Simulation summary

formula, symmetry, system, theory, remark, harmonic wavenumber [1/cm], vibrational frequency in the harmonic approximation with the defect's C labelled as ¹³C rather than ¹²C [1/cm]
4H-SiC, P63mc, "Mg on Si's site next to interstitial C, 4H polytype, charge -2, Cs symmetry, local vibrational mode: the 3rd highest of 3, in a phonon gap", r2SCAN, "its lab check passed, but had no case like this", 666, 662